Computed values

compound & theory & work of separation [J/m2] & shortest nearest-neighbor distance across the interface [angstrom] & interfacial dipole [eV] \\
\hline
β-Lu$_2$Si$_2$O$_7$(110)/monoclinic Y$_2$Si$_2$O$_7$(110) interface & r2SCAN+rVV10 & 2.72 & 2.18 & 0.379 \\